r²SCAN+rVV10 gives LaAg2Sb2 (space group Cmcm) an average QTAIM charge of La of 1.50 e, an average QTAIM charge of Ag of -0.10 e and an average QTAIM charge of Sb of -0.65 e.